Calculated properties

Crystal; System; Method; Remark; Result
bare Si(100), with buckled dimers (p(2×2)); "F atom (bonded to Ta; F-Ta 1.88 Å; one of 3 alike) of intact adsorbed TaF5, coverage 0.85 per nm²"; r2SCAN on r2SCAN+rVV10 geometries; "partly dissociated, with a bond stretched by over 18%; less sure, as electrons probably drifted into a level that the hole pulls down"; "Bader charge of F (with the core hole, counting its charge) 0.03 e; adsorbate's gain of Bader electrons with the core hole (which overstates the charge transfer) 0.32"
Al2O3 (amorphous, 7.2 surface OH per nm²); "F atom (in a molecule with no bond to the surface; bonded to H; accepting 2 H bonds from O, donating an H bond to O) of intact adsorbed HF, coverage 0.90 per nm²"; r2SCAN on r2SCAN+rVV10 geometries; "one small patch, and a learned potential made the glass; the surface is metastable, as it has a lower form; at best metastable, as a reacted form is lower"; "Bader charge of F (ground state) -0.81 e; Bader charge of F (with the core hole, counting its charge) 0.01 e; adsorbate's gain of Bader electrons with the core hole (which overstates the charge transfer) 0.18"
clean m-HfO2(-111); "F atom (bonded to Hf of the surface; F-surface Hf 2.03 Å) of reacted NF3 (split into NO (with O from the slab, with no bond to the surface) and 3 × F (on Hf)), coverage 0.76 per nm²"; r2SCAN on r2SCAN+rVV10 geometries; other products may be lower; "Bader charge of F (ground state) -0.66 e; Bader charge of F (with the core hole, counting its charge) 0.01 e; adsorbate's gain of Bader electrons with the core hole (which overstates the charge transfer) 0.36"
uncovered (110) face of molybdenum; F atom (bonded to 3 Mo of the surface) of reacted SiF4 (split into F3Si (on Mo) and F (on Mo)), coverage 0.89 per nm²; r2SCAN on r2SCAN+rVV10 geometries; other products may be lower; "Bader charge of F (ground state) -0.75 e; Bader charge of F (with the core hole, counting its charge) -0.09 e; adsorbate's gain of Bader electrons with the core hole (which overstates the charge transfer) 0.36"
low quartz (silicon(IV) oxide); fluorine–hydrogen defect pair (F_{i}–H_{i}), charge 0, atom: F with 1 Si at 1.62 Å, part of the defect; DFT-r2SCAN; -; Bader charge of F (ground state) -0.87 e
bare amorphous InGaZnO4 substrate; "F atom (bonded to W; one of 4 alike) of intact adsorbed WF6, coverage 0.86 per nm²"; r2SCAN on r2SCAN+rVV10 geometries; "one small patch, and a learned potential made the glass; partly dissociated, with a bond stretched by over 18%; a bond of the surface opens; less sure, as electrons probably drifted into a level that the hole pulls down"; "Bader charge of F (with the core hole, counting its charge) 0.07 e; adsorbate's gain of Bader electrons with the core hole (which overstates the charge transfer) 0.27"